{"formula": "cubic KLaRuH6", "sg": "F-43m", "xc": "HSE06 hybrid DFT", "calculated E_gap [eV]": 3.42}
{"formula": "orthorhombic PtSnO4", "sg": "Pmma", "case": "nonmagnetic calculation", "xc": "r2SCAN+rVV10", "density [g cm⁻³]": 9.17, "cohesive energy (E_coh) [eV per atom]": 4.78, "electronic density of states at the Fermi level N(E_F) [per eV per atom]": 0.125}